DFT results

Compound & Space group & Theory & Lowest optical phonon frequency at Γ (imaginary shown as negative) [cm-1] \\
\hline
aluminum niobate & P-4m2, No. 115 & SevenNet-0 (machine-learned potential) & -92.11 \\